r2SCAN+rVV10 run on Ti3Co2Cu3 in P-62m, (10-10) surface, 5.6 Å film finished: surface energy per unit area = 2.96 J m⁻²
hybrid DFT (HSE06) run on YNi2Sb2, (100) film, about 9 Å thick (on the ordered crystal's own axes) finished: average DOS within approximately ±0.2 eV of the Fermi level = 0.363 states/eV per atom
HSE12s run on AuKSe in Cmcm, no. 63, (100) face, 9.7 Å film finished: calculated E_g^dir = 2.572 eV
DFT (r2SCAN) run on GaAlNSb in Cc, (010) surface, 11.2 Å film finished: EA = 3.79 eV